DFT results

Ti2Ni2IrCuAl2 (P-4m2) | DFT (r2SCAN) | Bader partial charge averaged over Ti sites: 1.45 e | Bader partial charge averaged over Ni sites: -1.13 e | Bader partial charge averaged over Ir sites: -2.68 e | Bader partial charge averaged over Cu sites: -1.33 e | Bader partial charge averaged over Al sites: 1.69 e
usovite-type Ba2CaMnV2F14 | r2SCAN+U | Bader partial charge averaged over Ba sites: 1.77 e | Bader partial charge averaged over Ca sites: 1.70 e | Bader partial charge averaged over Mn sites: 1.67 e | Bader partial charge averaged over V sites: 2.10 e | Bader partial charge averaged over F sites: -0.79 e
triclinic strontium hafnium tin oxide Sr4Hf3SnO12 (P-1, no. 2) | DFT (r2SCAN) | Bader partial charge averaged over Sr sites: 1.62 e | Bader partial charge averaged over Hf sites: 2.68 e | Bader partial charge averaged over Sn sites: 2.57 e | Bader partial charge averaged over O sites: -1.43 e
CrNb3Se6 (P6322) | DFT (r2SCAN) | Bader partial charge averaged over Cr sites: 1.19 e | Bader partial charge averaged over Nb sites: 1.38 e | Bader partial charge averaged over Se sites: -0.89 e
Sr5Pb3 (I4/mcm) | DFT (r2SCAN) | Bader partial charge averaged over Sr sites: 1.28 e | Bader partial charge averaged over Pb sites: -2.14 e
triclinic CuAg7Zn4 intermetallic (P-1, no. 2) | DFT (r2SCAN) | Bader partial charge averaged over Cu sites: 0.01 e | Bader partial charge averaged over Ag sites: -0.14 e | Bader partial charge averaged over Zn sites: 0.25 e
monoclinic barium cobalt oxide BaCo3O6 (C2/m, no. 12) | r2SCAN+U | Bader partial charge averaged over Ba sites: 1.68 e | Bader partial charge averaged over Co sites: 1.55 e | Bader partial charge averaged over O sites: -1.05 e
rhombohedral Sc3Pd4 intermetallic (R-3, no. 148) | DFT (r2SCAN) | Bader partial charge averaged over Sc sites: 1.63 e | Bader partial charge averaged over Pd sites: -1.22 e
monoclinic Y5ZrBi6 intermetallic (C2/m, no. 12) | r2SCAN+rVV10 | Bader partial charge averaged over Y sites: 1.68 e | Bader partial charge averaged over Zr sites: 1.55 e | Bader partial charge averaged over Bi sites: -1.66 e
tetragonal Sc2AgAu3 intermetallic (P4mm, no. 99) | DFT (r2SCAN) | Bader partial charge averaged over Sc sites: 1.68 e | Bader partial charge averaged over Ag sites: -0.46 e | Bader partial charge averaged over Au sites: -0.97 e
monoclinic cesium gold selenide Cs3AuSe (P21/m, no. 11) | r2SCAN+rVV10 | Bader partial charge averaged over Cs sites: 0.73 e | Bader partial charge averaged over Au sites: -0.74 e | Bader partial charge averaged over Se sites: -1.45 e
trigonal silver lead bismuth bromide AgPbBiBr6 (P-31c, no. 163) | r2SCAN+rVV10 | Bader partial charge averaged over Ag sites: 0.54 e | Bader partial charge averaged over Pb sites: 1.23 e | Bader partial charge averaged over Bi sites: 1.54 e | Bader partial charge averaged over Br sites: -0.55 e
monoclinic Y4Bi2PTe (P2/m, no. 10) | r2SCAN+rVV10 | Bader partial charge averaged over Y sites: 1.73 e | Bader partial charge averaged over Bi sites: -1.70 e | Bader partial charge averaged over P sites: -2.01 e | Bader partial charge averaged over Te sites: -1.50 e
PdAu5Zn2 (Pbam) | DFT (r2SCAN) | Bader partial charge averaged over Pd sites: -0.12 e | Bader partial charge averaged over Au sites: -0.25 e | Bader partial charge averaged over Zn sites: 0.68 e
Se (P3221) | r2SCAN+rVV10 | Bader partial charge averaged over Se sites: 0.00 e
monoclinic VTeSe (C2/m, no. 12) | r2SCAN+rVV10 | Bader partial charge averaged over V sites: 1.26 e | Bader partial charge averaged over Te sites: -0.46 e | Bader partial charge averaged over Se sites: -0.79 e